Within r²SCAN with half a core hole, an O atom (neighbours Ga at 1.95 Å (which has 5 O), In at 2.10 Å (6 O), In at 2.11 Å (6 O); 3.62 Å from the defect) at an O vacancy (charge 0; the missing O was bonded to 2 In and 1 Ga; nearest metals Ga at 1.6 Å, In at 1.9 Å, In at 2.4 Å, Ga at 3.0 Å and Ga at 3.4 Å) in amorphous In-Ga oxide (In:Ga = 1:2) (1 eV broadening, energy scale calibrated to ZnO's measured peak) (remark: not checked against measurements; a learned potential made the glass) is found to have a peak cross-section of the O K-edge absorption (1st of 3 peaks) of 0.96 Mb, a peak cross-section of the O K-edge absorption (2nd of 3 peaks) of 1.11 Mb and a peak cross-section of the O K-edge absorption (3rd of 3 peaks) of 0.91 Mb. Within LAK with a full core hole on r²SCAN geometries, an O atom (neighbours Ga at 1.87 Å (which has 4 O), Ga at 1.89 Å (4 O), In at 2.13 Å (5 O)) in amorphous InGaZnO4 of low density (4.75 g/cm³) (defect-free, quenched sample 6, rearranged to a lower form, 1 eV broadening, energy scale calibrated to ZnO's measured peak) (remark: not checked against measurements; a learned potential made the glass) is found to have a peak cross-section of the O K-edge absorption (the only peak) of 1.19 Mb. An O atom (neighbours Ga at 1.94 Å (which has 5 O), Ga at 2.09 Å (5 O), In at 2.17 Å (6 O), In at 2.22 Å (5 O)) in amorphous ternary oxide containing indium and gallium in a mole ratio of 2 to 1 (undefected host, quenched structure no. 1, broadening width 1 eV, energies corrected to reproduce the experimental peak in ZnO) was studied in r²SCAN with half a core hole (remark: not checked against measurements; a learned potential made the glass), where its peak cross-section of the O K-edge absorption (1st of 3 peaks) equals 1.35 Mb, its peak cross-section of the O K-edge absorption (2nd of 3 peaks) equals 0.82 Mb and its peak cross-section of the O K-edge absorption (3rd of 3 peaks) equals 0.98 Mb. Within LAK with a full core hole on r²SCAN geometries, an O atom (neighbours Ga at 1.85 Å (which has 4 O), Zn at 1.89 Å (4 O), In at 2.05 Å (5 O); 3.82 Å from the defect) at an O vacancy (charge +2; the missing O was bonded to 1 In and 2 Ga; nearest metals Ga at 1.7 Å, Ga at 2.1 Å, In at 2.8 Å, Zn at 3.0 Å and Ga at 3.4 Å) in a-InGaZnO (In:Ga:Zn = 1:4:1) (broadened by 1 eV, energy scale aligned to the experimental peak of ZnO) (remark: not checked against measurements; a learned potential made the glass) is found to have a peak cross-section of the O K-edge absorption (1st of 4 peaks) of 0.87 Mb, a peak cross-section of the O K-edge absorption (2nd of 4 peaks) of 0.72 Mb, a peak cross-section of the O K-edge absorption (3rd of 4 peaks) of 0.66 Mb and a peak cross-section of the O K-edge absorption (4th of 4 peaks) of 0.65 Mb. The mean spectrum of 8 random O atoms in amorphous Ga-Zn oxide (Ga:Zn = 1:1) (defect-free, quenched sample 2, 1 eV broadening, energy scale calibrated to ZnO's measured peak) was studied in r²SCAN with half a core hole (remark: not checked against measurements; a learned potential made the glass), where its peak cross-section of the O K-edge absorption (1st of 2 peaks) equals 0.94 Mb and its peak cross-section of the O K-edge absorption (2nd of 2 peaks) equals 1.06 Mb. Within r²SCAN with a full core hole, an O atom (neighbours Ga at 1.79 Å (which has 4 O), Zn at 1.99 Å (5 O), In at 2.17 Å (6 O); 3.92 Å from the defect) at an O vacancy (charge 0; the missing O was bonded to 2 In, 1 Ga and 1 Zn; nearest metals In at 1.7 Å, Ga at 1.8 Å, Zn at 2.2 Å, In at 2.4 Å and In at 3.4 Å) in a-InGaZnO (In:Ga:Zn = 3:2:1) (broadened by 1 eV, energy scale aligned to the experimental peak of ZnO) (remark: not checked against measurements; a learned potential made the glass) is found to have a peak cross-section of the O K-edge absorption (1st of 3 peaks) of 0.88 Mb, a peak cross-section of the O K-edge absorption (2nd of 3 peaks) of 0.83 Mb and a peak cross-section of the O K-edge absorption (3rd of 3 peaks) of 0.65 Mb. Within r²SCAN with half a core hole, an O atom (neighbours Ga at 1.85 Å (which has 5 O), Ga at 1.87 Å (4 O), In at 2.16 Å (5 O)) in amorphous ternary oxide containing indium and gallium in a mole ratio of 1 to 5 (undefected host, quenched structure no. 6, broadening width 1 eV, energies corrected to reproduce the experimental peak in ZnO) (remark: not checked against measurements; a learned potential made the glass) is found to have a peak cross-section of the O K-edge absorption (1st of 3 peaks) of 1.11 Mb, a peak cross-section of the O K-edge absorption (2nd of 3 peaks) of 1.46 Mb and a peak cross-section of the O K-edge absorption (3rd of 3 peaks) of 0.49 Mb. Within r²SCAN with a full core hole, an O atom (neighbours Zn at 1.90 Å (which has 4 O), Zn at 1.95 Å (4 O), Zn at 2.01 Å (4 O), In at 2.16 Å (5 O)) in amorphous In-Zn oxide (In:Zn = 1:3) (defect-free, quenched sample 7, 1 eV broadening, energy scale calibrated to ZnO's measured peak) (remark: not checked against measurements; a learned potential made the glass) is found to have a peak cross-section of the O K-edge absorption (1st of 2 peaks) of 1.07 Mb and a peak cross-section of the O K-edge absorption (2nd of 2 peaks) of 0.50 Mb. Within LAK with a full core hole on r²SCAN geometries, an O atom (of a hydroxyl; neighbours Ga at 1.85 Å (which has 4 O), In at 2.21 Å (6 O); H at 1.000 Å; 1.0 Å from the defect) at interstitial H (charge +1; as a hydroxyl; nearest metals Ga at 2.4 Å, In at 2.6 Å, In at 2.9 Å, Zn at 3.0 Å and Ga at 3.1 Å) in a-InGaZnO (In:Ga:Zn = 2:3:1) (broadened by 1 eV, energy scale aligned to the experimental peak of ZnO) (remark: not checked against measurements; a learned potential made the glass; includes a lasting rearrangement of the glass) is found to have a peak cross-section of the O K-edge absorption (1st of 3 peaks) of 0.84 Mb, a peak cross-section of the O K-edge absorption (2nd of 3 peaks) of 1.30 Mb and a peak cross-section of the O K-edge absorption (3rd of 3 peaks) of 0.56 Mb.